Simulation summary

Compound  Space group  Case  Theory  Result
antiferrodistortive SrTiO3  -  Se incorporated on the Ti sublattice, 1 in 8  r²SCAN+rVV10  substitution energy 9.60 eV
TaNbMoAl9  Cm  neutral Ta-on-Al antisite defect (next to 8 Al, 3 Mo and 1 Ta), 36-atom cell, from the pure elements  PET-OMat-S (machine-learned potential)  formation energy 1.34 eV